{"compound": "Si(111) slab with every first-layer Si singly terminated by Cl", "system": "Si atom (in SiH3; bonded to 3 H, and to Cl of the surface) of reacted Si2H6 (split into SiH3 (on Si) and ClH3Si (with Cl from the slab, with no bond to the surface)), 0.87 nm⁻² coverage", "method": "r2SCAN+rVV10", "remark": "other products may be lower", "Si-H bond distance [Å]": 1.48, "Si–Cl bond length to the surface [Å]": 2.06, "vertical distance above the highest heavy atom of the adsorbate-free surface [Å]": 3.3}
{"compound": "bare (010) surface of NiSi (space group Pnma, b < a and b < c)", "system": "surface Si atom (bonded to H, 4 Ni and Si; 0.2 Å above the adsorbate-free surface's top heavy atom) beside reacted BuSH (split into C4H9S (on Si) and H (on Si)), 0.89 nm⁻² coverage", "method": "r2SCAN+rVV10", "remark": "the thin slab distorts; the surface is metastable, as it has a lower form; other products may be lower", "Si-H bond distance [Å]": 1.50, "shortest Si–Ni bond [Å]": 2.28, "distance from Si to its farthest bonded Ni neighbor [Å]": 2.38, "bond length d(Si-Si) [Å]": 2.57}